Relaxed structures from a DFT study of these cases:
- C on O's site with added H near the interface of amorphous HfO2 on amorphous InGaZn4O7
- C on O's site near the interface of amorphous HfO2 on amorphous InGaZn4O7

They can include metastable forms and reference structures, such as a clean host or a free molecule. Learned potentials proposed many of the starting structures, and made any amorphous part.

A periodic cell (CGa11HHf40In11O156Zn44, charge +5), relaxed in r2SCAN:
264
Lattice="11 0 0 0 11 0 0 0 26.5684" pbc="T T T"
O 4.42 8.57 0.167
O 10.979 7.1 0.531
O 2.985 6.432 0.613
In 1.479 2.466 0.91
O 9.759 9.473 0.858
O 6.782 8.983 0.974
Zn 7.321 7.112 1.088
Zn 0.199 10.757 1.059
O 6.199 5.526 1.321
Zn 2.825 8.328 1.34
O 1.216 4.452 1.427
Zn 5.893 1.794 1.482
O 1.859 9.916 1.572
In 8.043 10.515 1.554
O 5.157 10.981 1.564
Zn 4.415 5.958 1.914
O 10.851 1.522 2.044
Zn 3.316 0.017 2.211
Zn 10.182 7.883 2.151
O 7.786 1.432 2.271
Zn 5.57 9.195 2.543
O 2.593 1.796 2.561
O 5.343 3.216 2.647
O 8.868 4.085 2.655
Zn 6.889 4.305 2.705
Ga 9.293 2.327 2.764
O 8.435 7.207 2.775
O 4.289 7.819 2.766
Zn 1.458 5.196 3.138
O 3.405 5.464 3.626
O 7.084 9.985 3.628
O 0.091 6.493 3.702
Zn 0.941 1.762 3.797
In 3.694 3.187 3.798
O 10.195 9.173 3.971
In 9.033 5.625 4.083
O 3.994 10.553 4.071
Zn 8.177 8.564 4.301
Zn 5.784 0.237 4.45
O 1.656 3.518 4.358
Ga 3.682 7.176 4.387
O 9.917 1.844 4.517
O 7.054 4.799 4.637
O 2.178 8.313 4.621
Ga 0.376 7.969 4.792
Zn 10.046 10.916 4.789
O 4.956 2.104 5.208
Ga 2.709 10.011 5.202
O 1.26 0.282 5.32
Zn 6.341 3.365 5.665
O 8.182 7.163 5.674
O 4.921 7.36 5.705
Zn 0.908 4.58 5.75
O 9.955 4.886 5.864
Zn 6.435 6.196 5.867
Zn 9.527 2.964 6.141
O 6.037 10.777 6.408
O 9.14 10.657 6.462
O 0.044 7.963 6.602
O 2.095 5.646 6.813
Zn 5.323 8.938 6.764
Zn 4.586 1.146 6.859
Ga 1.2 1.278 6.905
O 7.765 2.397 6.906
O 3.339 9.552 6.892
O 0.41 2.893 6.977
Ga 7.639 0.476 7.089
O 5.684 4.762 7.172
In 9.476 6.581 7.228
Zn 3.851 5.296 7.57
Zn 10.285 9.571 7.586
O 2.826 1.048 7.786
Zn 1.567 7.18 7.959
O 0.438 0.187 8.264
Zn 1.054 4.26 8.311
O 6.256 8.128 8.334
Ga 2.505 10.175 8.428
O 5.319 1.925 8.47
In 6.693 3.475 8.621
O 8.244 5.349 8.583
O 10.961 5.859 8.652
O 7.498 0.07 8.881
O 9.405 8.395 8.884
O 2.815 4.003 9.023
O 3.488 6.76 9.008
O 1.351 8.825 9.054
Zn 3.48 2.25 9.375
Zn 4.519 8.306 9.493
In 6.617 6.277 9.565
O 10.756 2.942 9.66
O 3.925 10.156 9.678
Zn 5.577 0.437 9.781
In 7.597 9.135 9.789
Ga 0.272 1.082 9.871
Ga 9.686 5.55 10.02
O 5.453 4.652 10.155
Zn 8.085 1.044 10.526
O 7.394 2.824 10.62
C 10.223 3.673 10.569
In 3.436 5.312 10.572
In 10.834 8.803 10.604
O 1.845 1.435 10.725
O 9.919 0.316 10.835
H 0.798 6.322 10.808
O 6.045 7.859 10.815
O 4.455 1.604 10.993
O 8.188 5.838 11.157
O 10.998 6.673 11.227
O 6.825 10.702 11.321
O 8.889 8.602 11.5
Zn 5.595 3.004 11.668
O 9.985 3.222 11.737
In 3.18 10.964 11.652
O 1.351 9.697 11.934
Zn 8.045 4.098 11.988
O 1.877 4.665 11.963
Zn 1.875 2.723 12.247
O 3.704 6.652 12.195
Ga 5.202 7.751 12.448
O 4.203 9.275 12.481
Zn 10.106 1.31 12.56
Zn 2.497 8.22 12.63
Zn 8.364 10.024 12.638
Zn 8.261 7.093 12.677
O 4.895 4.088 13.125
Zn 5.792 10.908 13.079
Zn 0.518 5.773 13.151
O 0.726 1.496 13.471
Zn 3.211 5.099 13.54
O 3.912 0.606 13.572
O 8.645 0.793 13.627
O 6.211 1.875 13.599
O 6.401 6.992 13.598
Zn 0.794 10.478 13.744
O 7.888 4.058 13.884
O 9.58 6.379 13.896
O 1.423 7.406 13.967
O 6.961 9.579 14.013
O 9.995 9.723 14.004
O 2.651 3.044 14.058
Zn 6.147 5.04 14.285
Ga 7.851 2.247 14.465
Zn 10.541 7.966 14.536
Hf 4.507 2.395 14.59
O 0.232 4.661 14.748
Hf 0.842 2.796 15.132
O 1.932 10.082 15.248
Zn 3.872 10.412 15.183
O 3.111 5.797 15.325
O 4.334 8.491 15.287
O 9.564 2.865 15.352
Hf 9.285 4.973 15.447
Hf 8.468 10.336 15.391
Hf 6.433 7.98 15.552
O 7.292 5.914 15.726
O 8.556 8.255 15.843
O 5.113 3.968 15.877
Hf 2.467 7.684 15.86
O 4.764 1 16.111
O 7.672 1.231 16.102
O 0.484 8.2 16.317
O 0.318 1.368 16.453
O 6.72 9.805 16.544
O 2.19 3.198 16.623
O 9.789 10.37 16.882
Hf 3.474 4.664 17.001
O 9.781 6.062 17.145
Hf 1.072 10.445 17.093
O 5.575 7.089 17.222
Hf 9.303 2.042 17.328
O 8.129 3.866 17.385
Hf 9.834 8.076 17.442
Hf 6.094 0.437 17.511
Hf 6.629 5.237 17.547
O 2.682 9.007 17.535
O 2.941 6.491 17.735
O 10.626 3.594 17.797
O 2.227 0.695 18.101
Hf 1.225 2.341 18.436
O 5.004 4.467 18.458
Hf 4.206 8.021 18.477
O 5.018 10.016 18.61
O 7.887 0.884 18.672
O 0.093 9.434 18.713
O 10.479 1.199 18.771
O 8.487 8.796 18.781
O 7.761 6.082 18.909
O 2.544 3.949 19.017
Hf 9.561 4.962 19.03
O 5.401 1.676 19.175
O 0.507 6.965 19.387
Hf 9.452 10.612 19.56
O 5.71 7.57 19.864
Hf 4.34 3.329 20.075
O 8.779 3.394 20.074
Hf 1.788 5.611 20.128
O 0.116 4.477 20.305
O 3.031 7.557 20.288
Hf 7.76 7.717 20.328
Hf 1.157 8.759 20.293
Hf 4.478 10.981 20.312
O 2.57 10.266 20.422
O 1.076 2.054 20.522
Hf 7.31 1.958 20.587
O 9.132 6.356 20.924
O 9.081 1.029 21.048
O 0.114 10.418 21.034
O 3.6 1.649 21.115
O 6.047 3.574 21.063
O 8.757 9.372 21.132
O 6.329 0.284 21.215
O 3.602 4.979 21.17
Hf 10.352 2.698 21.362
Hf 4.784 7.454 21.661
Hf 1.796 0.647 21.816
O 4.647 9.518 21.816
O 0.109 8.091 22.049
O 1.377 5.968 22.198
O 6.78 8.175 22.198
O 5.871 5.972 22.565
Hf 10.084 6.102 22.647
O 7.557 2.392 22.667
Hf 9.934 9.921 22.716
O 0.008 1.192 22.841
O 10.206 4.037 22.866
Hf 6.327 10.136 22.88
O 1.717 3.328 22.991
O 1.898 9.733 23.011
Hf 6.511 4.112 23.062
Hf 2.957 4.735 23.113
O 3.578 7.237 23.283
Hf 1.594 7.745 23.472
O 8.208 10.721 23.519
O 8.236 5.45 23.559
O 9.04 8.007 23.616
O 4.61 3.535 23.653
O 2.432 1.05 23.803
Hf 7.142 7.138 24.068
O 5.677 0.579 24.216
Hf 0.622 2.408 24.476
O 0.065 6.717 24.529
Hf 7.783 1.439 24.62
O 5.896 8.823 24.55
O 10.856 9.639 24.625
Zn 9.191 4.047 24.764
O 2.501 5.708 24.829
Hf 4.059 1.948 24.929
O 9.599 2.027 24.919
O 7.232 3.487 24.985
Hf 1.912 10.433 24.986
O 5.655 6.043 25.187
O 2.232 8.427 25.295
Hf 3.991 7.152 25.432
O 10.996 4.103 25.571
Hf 9.922 8.117 25.62
O 2.415 2.925 25.666
O 3.68 0.061 25.827
O 8.168 7.203 25.893
O 0.845 0.861 26.045
Hf 5.531 10.165 26.16
O 7.303 0.325 26.268
Zn 5.996 4.382 26.275
Hf 1.104 5.609 26.342
O 5.163 2.606 26.425
